With optB88-vdW//rev-vdW-DF2, we obtain for the reaction Si3H8* → SiH3SiH2SiH2* + H* on Ru/Si-terminated CsCl-type RuSi(110) (remark: the same calculation in rev-vdW-DF2 missed its lab check; the surface itself rearranges; it probably has a faster way to split) a transition-state energy referenced to the vapour-phase reactant of -2.83 eV. Calculations on the decomposition of CO* into C* and O* over Mo(110) with a pre-existing adlayer of 7.1 CO/nm² (periodic surface cell of 1.12 square nanometres) with r2SCAN+rVV10//rev-vdW-DF2 (remark: the same calculation in rev-vdW-DF2 missed its lab check on clean surfaces' barriers; the barrier may be too high, as the path starts above the reactants' lowest state; any barrier to entering the layer is left out) yield a transition-state energy referenced to the vapour-phase reactant of -0.59 eV.